Computed values

Calculations on vanadium monoxide [R3m] with r2SCAN+U yield a largest atom-resolved magnetic moment of 2.19 Bohr magnetons, a J_s of 0.00 T and a FM stabilisation energy against the most favourable competing order of -310 meV per magnetic atom. Calculations on ScMn6Ga2Ge4 [P6/mmm] with r2SCAN (remark: the magnetic order is undecided) yield a largest atom-resolved magnetic moment of 2.57 Bohr magnetons, a J_s of 0.86 T, an absolute spin polarisation at the Fermi level of 37 % and a FM stabilisation energy against the most favourable competing order of 1 meV per magnetic atom. Calculations on Rb2CdFeF6 [Immm] with r2SCAN+U yield a largest atom-resolved magnetic moment of 3.48 Bohr magnetons, a J_s of 0.00 T and a FM stabilisation energy against the most favourable competing order of -3 meV per magnetic atom. Calculations on GdScWO6 [P2_1] with r2SCAN+U (remark: the magnetic order is undecided) yield a largest atom-resolved magnetic moment of 6.85 Bohr magnetons, a J_s of 0.00 T and a FM stabilisation energy against the most favourable competing order of 0.0 meV per magnetic atom. Calculations on NiMnAl2O6 [R3] with r2SCAN+U yield a largest atom-resolved magnetic moment of 2.62 Bohr magnetons and a FM stabilisation energy against the most favourable competing order of -48 meV per magnetic atom. With PBE, we obtain for NbVF6 [Fm-3m] a largest atom-resolved magnetic moment of 1.97 Bohr magnetons, a J_s of 0.00 T, an absolute spin polarisation at the Fermi level of 0.0 % and a FM stabilisation energy against the most favourable competing order of -46 meV per magnetic atom. With r2SCAN, we obtain for AgPbF4 [I4/mcm] a largest atom-resolved magnetic moment of 0.56 Bohr magnetons, a J_s of 0.00 T and a FM stabilisation energy against the most favourable competing order of -4 meV per magnetic atom. Calculations on OsO2F [C222_1] with r2SCAN yield a largest atom-resolved magnetic moment of 0.75 Bohr magnetons, a J_s of 0.00 T, an absolute spin polarisation at the Fermi level of 0.0 % and a FM stabilisation energy against the most favourable competing order of -57 meV per magnetic atom. With r2SCAN, we obtain for BaMn2N2 [P2_1/c] a largest atom-resolved magnetic moment of 2.95 Bohr magnetons, a J_s of 0.00 T and a FM stabilisation energy against the most favourable competing order of -309 meV per magnetic atom. Calculations on NbMoS2Br2 [Imm2] with r2SCAN+rVV10 yield a largest atom-resolved magnetic moment of 0.35 Bohr magnetons, a J_s of 0.00 T and a FM stabilisation energy against the most favourable competing order of -3 meV per magnetic atom. Calculations on Ni2MnIn3Cl9 [Cmmm] with r2SCAN+U+rVV10 yield a largest atom-resolved magnetic moment of 4.36 Bohr magnetons, a J_s of 0.00 T and a FM stabilisation energy against the most favourable competing order of -115.5 meV per magnetic atom. With r2SCAN+U, we obtain for Cr2O5 [C2/c] a largest atom-resolved magnetic moment of 1.74 Bohr magnetons, a J_s of 0.00 T, an absolute spin polarisation at the Fermi level of 0.0 % and a FM stabilisation energy against the most favourable competing order of -5 meV per magnetic atom.